Calculated properties

formula & space group & method & formation energy [eV per atom] & experiment \\
\hline
Sr₂LaBiAlO₄ & #129 & PBEsol & -2.68 & - \\
hexagonal AlNb$_{3}$O$_{6}$ (aluminum niobium oxide) & P6$_{3}$22, #182 & r2SCAN & -2.71 & - \\
monoclinic Cs$_{2}$AgAl$_{3}$Te$_{6}$ (cesium silver aluminum telluride) & C2/c, #15 & r2SCAN & -0.83 & - \\
tetragonal Ca$_{3}$MgS$_{4}$ (calcium magnesium sulfide) & P4/mmm, #123 & r2SCANh & -2.25 & - \\
tetragonal MnPd$_{8}$ intermetallic & I4/mmm, #139 & r2SCAN & -0.18 & - \\
orthorhombic Hf$_{2}$CoCuSn$_{2}$ intermetallic & Pmn2$_{1}$, #31 & r2SCAN & -0.29 & - \\
tetragonal Na$_{2}$CuOsO$_{6}$ (sodium copper osmium oxide) & I4/m, #87 & r2SCAN+U & -1.30 & - \\
Lu6BeI12 & R-3 & r2SCAN & -1.29 & - \\
R-diniobium pentoxide & - & r2SCAN & -2.88 & Nb2O5 (phase not stated): formation enthalpy -1940 kJ/mol (298 K) \\
cubic In$_{2}$GaS$_{4}$ (indium gallium sulfide) & Fd-3m, #227 & r2SCAN & -0.67 & - \\
monoclinic TaAu$_{2}$CuTeSe$_{3}$ & Cm, #8 & r2SCAN & -0.41 & - \\
GeSi15C16 & P-42m & HSE06 & -0.23 & - \\
Th6Mn23-type Fe$_{23}$Zr$_{6}$ & - & r2SCAN & -0.13 & - \\
monoclinic TaNbO$_{4}$ (tantalum niobium oxide) & C2/m, #12 & r2SCAN & -2.83 & - \\
orthorhombic In$_{3}$GaP$_{4}$ (indium gallium phosphide) & Pmn2$_{1}$, #31 & HSE06 & -0.37 & - \\
trigonal RbCu$_{3}$O$_{2}$ (rubidium copper oxide) & P-3m1, #164 & r2SCAN+U & -0.86 & - \\